DFT results

Crystal; Space group; System; Method; Remark; Calculated band gap [eV]; measured
PtPdGeSi; Pmc21; (010) surface, 18.3 Å film; MS2; -; 0.00; -
geikielite (MgTiO3); R-3; -; HSE03; -; 5.03; band gap = 3.7 eV (298 K)
HfTiO4; P4/nbm; -; hybrid DFT (HSE06); -; 4.72; HfTiO4 (orthorhombic, Pbcn): optical gap = 3.42 eV (film, as deposited, indirect allowed transition, XPS Hf:Ti 0.48:0.52, optical absorption)
alpha-cesium hydrogen difluoride; -; (100) surface plane, 15.3 Å film; DFT (r2SCAN); -; 7.25; -
YHfNi4; F-43m, No. 216; -; revPBE; -; 0.00; -
CaZnCu4O6; Pmm2, No. 25; -; DFT (r2SCAN); -; 0.00; -
ordered W0.5Mo0.5Si2; Imma, No. 74; (110) surface plane, 5.9 Å film; DFT (PBEsol); -; 0.00; -
phenacite-type germanium nitride; -; (0001) surface plane, 6.2 Å film; DFT (PBE); -; 1.06; -
MgCO3 (magnesium carbonate); Pnma, No. 62; (110) surface plane, 7.0 Å film; DFT (LDA); -; 3.52; -
ZrPtSi; F-43m; (110) surface, 6.5 Å film; DFT (PBE); -; 0.00; -
ordered In0.5Ga0.5Se; Cm, No. 8; freestanding sheet, 2 layers; HSE03; -; 1.78; -
Ge2BiSbTe5; Cm, No. 8; -; hybrid DFT (HSE06); doubtful; 0.15; -
Bi4SeS3I4; Pm, No. 6; -; GW (G0W0@PBE); -; 2.48; -
ZrPtS2Se2; Pm; sheet, 2 layers; rev-vdW-DF2; -; 0.42; -
BiSbSe3; R3m, No. 160; freestanding sheet, 2 layers; LDA (VWN); -; 0.30; -
ordered Mg0.5Cd0.5I2; C2/m, No. 12; freestanding sheet, 4 layers; PBE0@PBE; -; 3.92; -